Calculated properties

H12Si108 model of a-Si:H with 10% H, one HF molecule
functional: r²SCAN+rVV10
remark: not checked against measurements; a learned potential made the glass; for the intact gas, which may also react with the glass; in some cells a lower path may be missing, or another electronic state may be lower, or one of the path's saddles is unconfirmed, so the barrier may be too low
median permeation barrier over 5 cells (highest point on the lowest-barrier path through the glass, relative to the free gas): 2.32 eV
median ZPE-corrected permeation barrier over 5 cells, from the free gas to the highest point of the easiest path through the amorphous network: 2.32 eV
median migration energy Em of 5 model cells (deepest site to the peak of the lowest-barrier path across the glass): 2.68 eV
median ZPE-corrected diffusion barrier over 5 cells, from the most stable site to the highest point of the easiest path through the amorphous network: 2.65 eV

α-cristobalite SiO2(101) surface with 4.9 single silanol groups per nm², C atom (in C10H25HfN2O; bonded to O and 3 C) of the adsorbed product of the step O-Hf(NEtMe)3* + tBuOH → O-Hf(NEtMe)2(OtBu)* + HNEtMe (earlier: Hf(NEtMe)4 binds at O-H and loses NEtMe as HNEtMe), θ = 0.61 nm⁻²
functional: r²SCAN+rVV10
remark: the product may have lower forms
length of the C–O bond: 1.44 angstrom
smallest bond length d(C–C): 1.52 angstrom
maximum C–C bond length: 1.53 angstrom
Δz above the uppermost heavy atom of the adsorbate-free surface: 2.3 angstrom

otherwise H-covered Ge(001)-2×1 at ε∥ = −3.0%, reaction Cl* + H* → HCl(g) (recombinative desorption) at the two atoms of one dimer (Ge-Cl and Ge-H), 2.41 nm² surface cell
functional: r²SCAN+rVV10
zero-point correction to the activation barrier: -0.07 eV
zero-point correction to ΔE_rxn, to the separated products: -0.06 eV

dissociation of adsorbed CH3CH2I into adsorbed CH3CHI and H on Ir(111)
functional: optB88-vdW//rev-vdW-DF2
remark: the same calculation in rev-vdW-DF2 missed its lab check; a reactant or product has no intact minimum
activation energy (Ea) relative to the adsorbed reactant state: 0.83 eV
transition-state energy referenced to the vapor-phase reactant: -0.30 eV

hydroxylated monoclinic-phase ZrO2 (-111), bridging OH site density 4.5 per nm², reaction O-H* + O-Zr(C5H5)(NMe2)2* → (O)2Zr(C5H5)(NMe2)* + HNMe2 (later ligand exchange; following O-H* + ZrCp(NMe2)3 → O-Zr(C5H5)(NMe2)2* + HNMe2; the grafted Zr is bonded to two O of the surface), 1.33 nm² surface cell
functional: transition-state theory on HSE06-D3(BJ)//r²SCAN+rVV10
remark: r2SCAN+rVV10 missed its lab check on barriers; a higher saddle may lie on the way; may be largely strain
log10(k/s⁻¹) at 100 °C: 4.3
log10(k/s⁻¹) at 200 °C: 6.2
log10(k/s⁻¹) at 300 °C: 7.4
log10(k/s⁻¹) at 400 °C: 8.3

the aqueous conversion of [Zn(C2O4)2(H2O)]²⁻ (trigonal bipyramidal, singlet, ligand bound by 4 carboxyl O) to [Zn(C2O4)2(H2O)2]²⁻ (octahedral, singlet, ligand bound by 4 carboxyl O), balanced by liquid water; ligand, in any protonation state: oxalate
functional: ωB97M-V/SMD//B3LYP-D4 with no outer waters
remark: not checked against measurements
standard Gibbs free energy change at 25 °C: 4.8 kJ mol⁻¹

Ni2Si (Pnma), B interstitial defect
functional: r2SCAN
remark: not checked against measurements
ΔEf relative to the most stable B site (Ni-rich limit set by E_f = 0 for a native defect): 2.51 eV
ΔEf relative to the most stable B site (Si-rich limit set by E_f = 0 for a native defect): 0.64 eV
E_f − E_f,min for B sites at mid-range chemical potentials: 1.39 eV

low-density a-InGaZnO4 (ρ = 5.24 g/cm³), O atom (bonded to 2 In, 1 Ga and 1 Zn at 1.91 to 2.16 Å), pristine structure from quench run 6
functional: HSE06 on r²SCAN geometries
remark: such values missed their lab check; a learned potential made the glass
C_Q (e²qQ/h) of ¹⁷O: -2.17 MHz

first transition state in SiO2 hydrolysis in liquid water, modeled as Si-O bond breaking in the Si(OH)3-OSi(OH)3 cluster, 3 further explicit waters, in pure water, associative path; at this point: Si-O forms and 2 H transfers
functional: B3LYP-D4/C-PCM
Si–O distance to the leaving group: 1.681 angstrom
imaginary frequency magnitude: 598 1/cm
d(Si–O) of the forming bond: 1.790 angstrom
angle of the bond being formed to the leaving-group bond: 88 °

bare Ru(0001), surface Ru atom (bonded to H and 9 Ru, and to C of the adsorbate; level with the adsorbate-free surface's top heavy atom; one of 4 alike) beside intact adsorbed RuCp2, coverage 0.99 per nm²
functional: PBEsol ΔSCF on r²SCAN+rVV10 geometries
remark: its lab check passed, but had no case like this; partly dissociated, with a bond stretched by over 18%; at best metastable, as a reacted form is lower
Fermi-referenced Ru 3d5/2 XPS binding energy calibrated to a single measured peak: 279.78 eV
Ru 3d5/2 CLS relative to the substrate component: -0.22 eV

monoclinic Ga2O3, pair made of substitutional N on the O site and substitutional N on the O site, charge +1, spin 1/2, on the O site with 3 Ga at a mean 1.87 Å and the O site with 3 Ga at a mean 1.87 Å, about C2h symmetry, nucleus: Ga with 6 O at 1.93 to 2.08 Å, 3.74 Å from the atom with the most spin, mean of 4 alike
functional: HSE06
remark: this charge is never the stable one
nuclear quadrupole coupling constant (NQCC) of gallium-69: 12.1 MHz
η: 0.30
Voronoi spin population of the atom: 0.000 electrons

monoclinic HfO2 (P21/c), pair made of substitutional La on the Hf site and an O monovacancy, O site surrounded by 3 Hf atoms averaging 2.08 Å away, m_tot(q = +1) = 0 μB, m_tot(q = 0) = 1 μB
functional: HSE06
remark: from an extrapolated curve; such barriers missed their lab check, and real ones can be far lower
classical thermal barrier for electron capture from the 1D configuration-coordinate model, starting charge state +1: 0.05 eV

the reaction RhH* → Rh* + H* on Si-terminated MnP-type RhSi(011) (axes b < a < c)
functional: rev-vdW-DF2
remark: this method puts whole depositions too far uphill
ΔEr (each adsorbed species calculated separately): 0.18 eV

Si(100)-(2×1) with the dangling bond of each dimer atom saturated by H, band of the antisymmetric C-H stretch of CH3 bonded to Al (4 modes per cell) at the reacting site after the step Si-H* + AlMe3 → Si-AlMe2* + CH4, cell area 1.2 nm²
functional: r²SCAN+rVV10
remark: the product may have lower forms
average bond length for the stretching mode: 1.096 angstrom
axial component of the bond's Cartesian interatomic force constant: 29.8 eV/Å²

ordered In0.125Al0.875N (Cm), substitutional Cr on the In site, ordered phase of the alloy
functional: DD-RSH-CAM
remark: this method missed its lab check on levels
FWHM at 300 K of the luminescence from electron capture by a centre of charge +1: 0.75 eV

an isolated pair of neutral B and Ge atoms, lowest electronic state found, spin-unrestricted
functional: scalar-relativistic r²SCAN
net number of unpaired electrons at 0.8 Å: 1
net number of unpaired electrons at 0.9 Å: 1
net number of unpaired electrons at 1 Å: 1
net number of unpaired electrons at 1.1 Å: 1
net number of unpaired electrons at 1.2 Å: 1
net number of unpaired electrons at 1.3 Å: 1